Calculated properties

At the rVV10 level, Pt_Sb in rhombohedral SnSb2Te4 (#166) (25% Pt doping) shows a theoretical HOMO-LUMO gap of 0.000 eV.
At the HSE06 level, Si substituting for P (site 1 of 6) in In4Ga3P6As (R3m) (1 in 18) shows a theoretical HOMO-LUMO gap of 0.000 eV.
At the r2SCAN level, Ag_Ca in monoclinic AuScCaSe3 (#11) (on 1 of 4 sublattice sites) shows a theoretical HOMO-LUMO gap of 0.000 eV.
At the HSE06 level, triclinic W2O3I4 (#2) shows a theoretical HOMO-LUMO gap of 0.000 eV.
At the HSE06+D3(BJ) level, Pb substituting for W in 2H-WS2 (P63/mmc) (1 in 8) (remark: doubtful: the moment doesn't fit the electron count, so bands are partly filled on this k-mesh) shows a theoretical HOMO-LUMO gap of 0.000 eV, a total spin moment per cell of 1 μB and a maximum local spin moment of 0.221 μB.
According to GFN1-xTB (tight binding), N_C in monoclinic Si4C (#5) (on 1 of 8 sublattice sites) has a theoretical HOMO-LUMO gap of 0.000 eV.
At the r2SCAN level, neutral V_Ge (site 2 of 2) in rhombohedral ordered CoGe0.5Si0.5 (#146) (32 atoms/cell) (remark: doubtful: the moment doesn't fit the electron count, so bands are partly filled on this k-mesh) shows a theoretical HOMO-LUMO gap of 0.000 eV.
At the optB88-vdW level, Pt substituting for V in tetragonal LaVO4 (I41/amd) (12.5% Pt) shows a theoretical HOMO-LUMO gap of 0.468 eV.